Calculated properties

(101)-oriented α-cristobalite SiO2 with 4.9 × 10¹⁴ surface OCH3 groups/cm², surface Si atom (bonded to 4 O; 2.8 Å below the surface's top heavy atom; one of 4 alike) by r2SCAN on r2SCAN+rVV10 geometries -> Bader effective charge of silicon in the ground state 3.23 e, Bader charge on core-ionised Si, counting the hole's positive charge 3.50 e
clean Si(100)-p(2×2) surface with asymmetric dimers, surface Si atom (bonded to H and 3 Si; 0.2 Å below the adsorbate-free surface's top heavy atom) beside reacted HCOOH (split into CHO2 (on Si) and H (on Si)), surface coverage 0.85 nm⁻² by r2SCAN on r2SCAN+rVV10 geometries (remark: other products may be lower) -> Bader effective charge of silicon in the ground state 0.78 e, Bader charge on core-ionised Si, counting the hole's positive charge -0.68 e